[r2SCANh] SrCaRuH6 in F-43m: ΔE_mix vs. Fm3̄m Sr₂RuH₆ and Fm3̄m Ca₂RuH₆ = 11.57 meV atom⁻¹